GaSc2B2 (space group #65) by DFT (r2SCAN) → colour CIELAB (L*) 71, colour CIELAB (a*) -1, colour CIELAB (b*) -2, colour CIELAB (C*) 2
GaCd2CuSe4 (space group #121) by r²SCAN+rVV10 → electron mass (in the ab plane) 0.087 m_e, electron mass (along c) 0.091 m_e
HgPuP2O8 (space group #12) by DFT (r2SCAN) → formation energy -2.38 eV per atom
In3Te2Se2 (space group C2/m) by r²SCAN+rVV10 → band centre from the Fermi level (filled shells, Te 5p) -2.71 eV, electrons per atom (filled shells, Se 4p) 4.5, band centre from the Fermi level (filled shells, Se 4p) -3.32 eV
LaAg3Ti4O12 (space group Im-3) by DFT (r2SCAN) → permittivity at 633 nm (ε1) 9.5, permittivity at 633 nm (ε2) 5.0
ordered Ge0.125Si0.875 (space group #215) by DFT (r2SCAN) → mean electron effective mass 0.40 electron masses
Ga2NiMg (space group #63) by DFT (r2SCAN) → mean Bader basin volume (Mg) 6.2 Å³, mean Bader basin volume (Ni) 17.7 Å³, mean Bader basin volume (Ga) 18.5 Å³
CrFeKF6 (space group #15) by r²SCAN+U → net magnetic moment 0.78 μB per atom